Calculated properties

- Ba2PtSiO6 [C2/c]: r2SCAN ρ 6.59 g/cm^3, energy relative to competing phases 35 meV/atom, cohesive energy 5.60 eV/atom
- AlCrGeSe<sub>5</sub> [No. 2]: PET-OMat, harmonic, on a structure that the potential relaxed and DFT didn't lowest Γ-point optical phonon frequency from a machine-learned potential (negative if imaginary) 21 cm^-1, highest zone-centre mode wavenumber from an ML force field neglecting LO/TO splitting 403 cm^-1, MLIP-predicted frequency of the softest cell-doubling mode (negative for an unstable mode) -3 cm^-1, maximum phonon frequency (machine-learning potential) 403 cm^-1
- GeSe<sub>3</sub>S [No. 59]: r²SCAN+rVV10 ΔH<sub>f</sub> -0.1 eV/atom
- palladium monocarbide [No. 147]: r²SCAN+rVV10 ρ 8.23 g/cm^3, energy relative to competing phases 74 meV/atom, cohesive energy 6.00 eV/atom, density of states at the Fermi level 0.68 per eV per atom
- NaMn3AlO8 [R-3m], (0001) surface: r2SCAN (remark: may be polar) E<sub>surf</sub> 0.7 J m⁻²
- ZnWN<sub>2</sub> [No. 156], (0001) surface: r2SCAN (remark: may be polar) E<sub>surf</sub> 1.6 J m⁻²
- Mn<sub>3</sub>Ir<sub>4</sub>Ga [No. 187]: r2SCAN ΔH<sub>f</sub> -0.4 eV/atom
- Th2ScP2ON [R3m]: r2SCAN ΔH<sub>f</sub> -2.3 eV/atom
- KNbMoO<sub>6</sub> [No. 9]: HSE06 computed bandgap 4.1 eV
- K<sub>2</sub>Mn<sub>7</sub>Fe<sub>4</sub>O<sub>20</sub>(OH)<sub>2</sub> [No. 8]: r²SCAN+U ρ 4.57 g/cm^3, energy relative to competing phases 34 meV/atom
- Ca<sub>7</sub>La<sub>2</sub>TbYO<sub>9</sub> [No. 65]: r²SCAN0 V/N 16 A^3/atom
- Cs7Co7O16 [P-43m]: r²SCAN+U V/N 20 A^3/atom